Task: estimate the DD-RSH-CAM with spin-orbit coupling result for monoclinic AsBMgO₅ (P2₁/c).
Answer: theoretical excess of the smallest direct bandgap over the fundamental bandgap at the DD-RSH-CAM level 0.00 eV

Q: What does DFT (PBEsol) give for tetragonal AgBO₅SiZn (I4̄)?
A: The average volume per atom is 15.2 Å^3/atom.

Task: estimate the r2SCANh result for rhombohedral AlAsSZn (R3m).
Answer: magnetization M 0.00 μB per atom

Q: What does r2SCAN meta-GGA give for tetragonal Al₃Mg₂Ru₄ (I4/mmm)?
A: The formation energy from the elements is -0.44 eV atom⁻¹.

Task: estimate the r2SCAN meta-GGA result for the CrB-type CaSi(010) surface (Cmcm).
Answer: adsorption energy E_ads of H at the r2SCAN level -0.09 eV, adsorption energy of NH₂ calculated with the r²SCAN functional -0.97 eV and ΔE(H*) − ΔE(NH₂*) computed with r2SCAN 0.88 eV

Q: What does r2SCAN meta-GGA give for a single copper impurity atom in orthorhombic B₂Co₂ReW (Pmn2₁)?
A: The enthalpy of solution of Cu is 1.13 eV, the Cu solution enthalpy at saturation is 1.13 eV, the volume change per Cu solute atom is 1.5 Å3 and the change in heat of solution ΔH_sol on going from the elemental reference to saturation is 0.00 eV.

Task: estimate the r2SCAN meta-GGA result for hexagonal Ba₃BrCa₄ClH₁₂ (P6̄).
Answer: formation energy from the elements -0.90 eV atom⁻¹

Q: What does r2SCAN+U+rVV10 give for Na3Co7O14 (Cm)?
A: The calculated density is 4.50 g/cm³ and the signed distance to the hull of all other phases (positive above) is 20 meV per atom.

Task: estimate the r2SCAN meta-GGA result for In2SiO5 (P-1).
Answer: formation energy from the elements -2.27 eV atom⁻¹

Task: estimate the r2SCAN meta-GGA result for monoclinic NaSe₄Ti (P2₁/c).
Answer: formation energy from the elements -1.01 eV atom⁻¹

Task: estimate the r2SCAN meta-GGA result for trigonal As₈InSi₂₄ (P3̄m1).
Answer: shear modulus μ 22 GPa and Young's modulus E 53 GPa

Task: estimate the DFT (PBEsol) result for a neutral Al-site vacancy in AlCCr₂ MAX phase.
Answer: total magnetic moment difference (cell with one vacancy minus perfect cell) 0.00 Bohr magnetons